First-principles data

According to MS1, trigonal Ag2SrS2 (space group P-3m1, no. 164) has an electron band mass of 0.20 mₑ. According to r2SCAN, monoclinic Ta2SrS4O2 (space group C2, no. 5) (remark: doubtful) has an electron band mass of 1.40 mₑ. At the r2SCAN level, rhombohedral ZnGa2GeO6 (space group R3, no. 146) shows an electron band mass of 0.25 mₑ. According to LDA, rhombohedral AlGa3Mg2O8 (space group R3m, no. 160) has an electron band mass of 0.29 mₑ.